{"formula": "AlCa3GaSn2", "sg": "Imm2, No. 44", "xc": "DFT-r2SCAN", "reflectivity at 450 nm [%]": 48, "reflectivity at 550 nm [%]": 47, "reflectivity at 633 nm [%]": 46, "reflectivity at 650 nm [%]": 45}
{"formula": "MnSc2Si2Ti", "sg": "P-4m2, No. 115", "xc": "DFT-r2SCAN", "DOS(E_F) [per eV per atom]": 0.53}